DFT results

Compound, Case, Method, Remark, Result
gaseous SnF2(OH)2, name: difluorodihydroxotin, binary-encounter-Bethe (BEB) theory on Hartree-Fock orbitals with an ωB97M-V threshold, not checked against measurements, electron-impact ionisation rate coefficient for Maxwellian electrons at kT = 2 eV 3.7e-17 m³/s; electron-impact ionisation rate coefficient for Maxwellian electrons at kT = 3 eV 5e-16 m³/s; electron-impact ionisation rate coefficient for Maxwellian electrons at kT = 5 eV 5e-15 m³/s; electron-impact ionisation rate coefficient for Maxwellian electrons at kT = 10 eV 3.7e-14 m³/s
neutral F atom interacting with a neutral Tc atom in vacuum, "spin-polarized (unrestricted), lowest state found", scalar-relativistic MP2, unlike r2SCAN's, difference between the numbers of majority- and minority-spin electrons at 1.3 Å 0.00
baddeleyite (ZrO2), "interstitial Ag diffusion, path: the lowest for long-range travel, charge +1", GGA-PBEsol, a rival form or path lies close; not checked against measurements, "migration volume (positive if pressure raises the barrier) 5.4 Å3; biaxial strain sensitivity of the activation energy for migration, (001) plane, tension positive -103 meV/%; strain derivative of the migration barrier for uniaxial stress along [100] (tensile strain positive) -24 meV/%"
"SiH2(NMe2)2 adsorbed on Ru(0001), with a quarter layer of O in hcp hollows (2×2)", "molecular adsorbate, areal density 0.99 nm⁻²", r²SCAN+rVV10, "at best metastable, as a reacted form is lower in r2SCAN+rVV10; a bond of the surface opens", "Bader charge on the adsorbate (net, positive for electron loss) 0.61 e; work function change upon adsorption -0.95 eV"
surface obtained by adding 0.8 HF units per nm² to clean Si(100) with p(2×2) dimer buckling, "recoil ejection of SiF from the surface, COM kick to SiF along the outward normal, 3 Si-Si bonds to slab, group's Si at depth 1.49 Å from topmost atom, A_cell = 1.18 nm², T = 0 K", r²SCAN, this method missed its lab check on differences between elements' cohesive energies, frozen-fragment dissociation energy for loss of neutral SiF 6.20 eV
bare Ir(111), "surface Ir atom (bonded to 9 Ir, and to N of the adsorbate; 0.2 Å above the adsorbate-free surface's top heavy atom) beside intact adsorbed SiMe3(NMe2), coverage 0.98 per nm²", RPBE ΔSCF on r²SCAN+rVV10 geometries, "its lab check passed, but had no case like this", "EB(Ir 4f7/2) (EF = 0, calibrated to one experimental line) 60.54 eV; Ir 4f7/2 CLS relative to the substrate component -0.27 eV"
4H-SiC (P63mc) doped with 3.8×10²⁰ cm⁻³ P (0.781% of the C sublattice), "periodically repeated neutral dopants, k site coordinated by 4 Si, r2SCAN lattice constants of the pristine host, site symmetry 3m, no SOC", TASK on r²SCAN geometries, "not checked against measurements; another form is close in energy, and other methods may prefer it", EF − E_CBM 0.232 eV
non-crystalline In–Ga–Zn oxide with [In]:[Ga]:[Zn] = 2:1:3, metal atom (of those within 4 Å) whose 1s level changes most at an O vacancy (charge +2), HSE06 on r²SCAN geometries, "such values missed their lab check, which had only other elements; a learned potential made the glass", ¹¹⁵In C_Q magnitude (mean of 4 In sites) 410 MHz; smallest ¹¹⁵In NMR quadrupolar coupling magnitude C_Q among 4 sites where the atom in question is indium 359 MHz; highest absolute value of C_Q(¹¹⁵In) across 4 sites occupied by indium 461 MHz; spread (1 s.d.) in the absolute value of the nuclear quadrupole coupling constant C_Q of ¹¹⁵In among 4 sites where the atom is indium 42 MHz
the gas-phase dissociative electron attachment e⁻ + SiF(NMe2)2 → SiF(NMe2) + NMe2⁻, -, ωB97M-V//ωB97X-D3(BJ), not checked against measurements, thermodynamic threshold (T = 0 K) 1.26 eV
amorphous InGaZnO4 (cooled at 270 K/ps), "Zn atom (bonded to 6 O; 3.37 Å from the defect) at interstitial H (charge +1; as a hydroxyl; nearest metals Ga at 2.4 Å, Zn at 2.5 Å, Zn at 2.6 Å, In at 2.9 Å and Zn at 2.9 Å)", r²SCAN, such values missed their lab check; a learned potential made the glass; includes a lasting rearrangement of the glass, C_Q (e²qQ/h) of ⁶⁷Zn -11.9 MHz; quadrupolar asymmetry 0.70
bare Mo(110) surface relative to amorphous SiO2 with 4.1 OH nm⁻², "initial uptake of (diisopropylamino)silane after the inhibitor aniline (100 Pa; a layer with a one-molecule gap in each cell wherever it stays), precursor pressure of 10 Pa", transition-state theory on rev-vdW-DF2//r²SCAN+rVV10 (no better than guessing on published processes), "this method missed its lab check on sticking probabilities; first steps on ideal surfaces, not a film's selectivity; one patch of a glass that a learned potential made; the reference surface relaxed to a lower form; the slab has a lower form; this approach missed its lab check on selectivity; uptake on Mo(110) may be too high", log10 of the ratio of the uptake rate on Mo(110) to that on SiO2 at 150 °C 0.1; log10 of the ratio of the uptake rate on Mo(110) to that on SiO2 at 250 °C 1.0; log10 of the ratio of the uptake rate on Mo(110) to that on SiO2 at 350 °C 1.9
amorphous phase of Ta2O5, "reaction Ta-O + H2O → Ta-OH + H-O of one molecule with one Ta-O bond, lowest located in a site search for this bond type", rev-vdW-DF2 on r²SCAN+rVV10 geometries, the same calculation in r2SCAN+rVV10 missed its lab check on reaction energies; a learned potential made the glass; the search is unsure in glasses with a metal; the attacked bond doesn't fully break, product-state energy with the free molecule plus empty glass as the zero of energy (negative = more stable) -1.11 eV